Simulation summary

Compound & Method & Result \\
\hline
stepped Ru(101̄5) with one Ru atom at a depth of 3.9 Å replaced by Mo & rev-vdW-DF2 & perpendicular height of molybdenum measured from the outermost atoms of the clean surface -3.86 Å; Δr(Mo) relative to the lattice site 0.02 Å; shortest d(Mo–Ru) 2.66 Å; Bader charge on Mo 0.76 e; maximum host-atom displacement 0.03 Å \\
Mo replacing one Si atom in the outermost atomic layer of the Si-terminated (112) surface of tetragonal WSi₂ & rev-vdW-DF2 & perpendicular height of molybdenum measured from the outermost atoms of the clean surface 0.06 Å; Δr(Mo) relative to the lattice site 0.07 Å; shortest d(Mo–Si) 2.57 Å; shortest d(Mo–W) 2.60 Å; Bader charge on Mo 0.30 e; maximum host-atom displacement 0.15 Å \\